{"compound": "cubic double perovskite Sr2MnMoO6", "method": "DFT-r2SCAN", "calculated density [g cm⁻³]": 5.629, "mean NN distance [Å]": 2.114, "lattice constant a [Å]": 7.927, "mean bond length between the Mn site and its 6 nearest neighbours [Å]": 2.034, "measured": "density = 5.516 g/cm³ ((NH4)3FeF6 type, X-ray density), a = 7.98 Å ((NH4)3FeF6 type)"}
{"compound": "YSc2Al2N5", "space_group": "R-3m", "system": "R3m ordering, 40% unlike pairs", "method": "DFT-PBEsol", "calculated density [g cm⁻³]": 4.724, "mean NN distance [Å]": 2.172}
{"compound": "MgSnO2", "space_group": "Pmc21", "method": "DFT-PBEsol", "calculated density [g cm⁻³]": 4.302, "mean NN distance [Å]": 1.977, "lattice constant a [Å]": 3.341, "cell parameter along the b axis [Å]": 7.856, "c [Å]": 5.147, "mean bond length between the Sn site and its 4 nearest neighbours [Å]": 2.445}
{"compound": "PdHgP4", "space_group": "Pc", "method": "DFT-PBEsol", "calculated density [g cm⁻³]": 6.601, "mean NN distance [Å]": 2.287, "lattice constant a [Å]": 6.091, "cell parameter along the b axis [Å]": 4.975, "c [Å]": 7.778, "angle β between the conventional lattice vectors a and c [degrees]": 113.1}
{"compound": "LaAl2TiO6", "space_group": "P3m1", "method": "DFT-PBE", "calculated density [g cm⁻³]": 5.147, "mean NN distance [Å]": 2.031, "lattice constant a [Å]": 3.197, "c [Å]": 12.27, "average distance from the Al site to its first coordination shell [Å]": 2.094}
{"compound": "SnGeSiS6", "space_group": "P2", "method": "DFT-PBEsol", "calculated density [g cm⁻³]": 2.544, "mean NN distance [Å]": 2.198, "lattice constant a [Å]": 6.433, "cell parameter along the b axis [Å]": 7.250, "c [Å]": 6.556, "angle β between the conventional lattice vectors a and c [degrees]": 118.5}
{"compound": "ScB7N8", "space_group": "Cmm2", "method": "PBE+D3(BJ)", "calculated density [g cm⁻³]": 2.683, "mean NN distance [Å]": 1.484, "lattice constant a [Å]": 5.321, "cell parameter along the b axis [Å]": 11.92, "c [Å]": 4.542, "mean bond length between the Sc site and its 3 nearest neighbours [Å]": 1.853}
{"compound": "Pb3Ti2S7", "space_group": "I4/mmm", "method": "DFT-PBEsol", "calculated density [g cm⁻³]": 5.961, "mean NN distance [Å]": 2.518, "lattice constant a [Å]": 4.638, "c [Å]": 24.39, "mean bond length between the Ti site and its 6 nearest neighbours [Å]": 2.363}